Computed values

[PBEsol] ZrO2:Ca (6.25 cat%) in the monoclinic P21/c phase with compensating V_O on 3.12% of sites, clamped to the polar phase's (001) plane at +2% biaxial strain, in its own lowest orientation, one quasi-random Zr30Ca2O62 cell (remark: not checked against measurements; the polar phase is strongly distorted): energy relative to the polar Pca21 film = -66.9 meV per formula unit
[PBEsol] antipolar orthorhombic (Pbca) HfO2 with Lu on 6.25% of the cation sites and compensating vacancies on 1.56% of the O sites, clamped to the polar phase's (001) plane at -2% biaxial strain, in its own lowest orientation, one quasi-random Hf30Lu2O63 cell (remark: not checked against measurements): energy relative to the polar Pca21 film = -42.9 meV per formula unit
[r2SCAN] polar orthorhombic (Pca21) ZrO2 with La on 6.25% of the cation sites and Ta on 6.25% of the cation sites, clamped to the polar phase's (001) plane at -2% biaxial strain, in its own lowest orientation, one quasi-random Zr28La2Ta2O64 cell (remark: not checked against measurements): energy relative to the polar Pca21 film = -20.4 meV per formula unit
[PBEsol] Gd-substituted Pbca ZrO2 (antipolar orthorhombic), Gd/(all cations) = 12.5%, compensating O vacancy site fraction = 3.12%, clamped to the polar phase's (001) plane at +2% biaxial strain, in its own lowest orientation, one quasi-random Zr28Gd4O62 cell (remark: not checked against measurements; a more distorted form of the stress-free polar phase is lower): energy relative to the polar Pca21 film = -23.5 meV per formula unit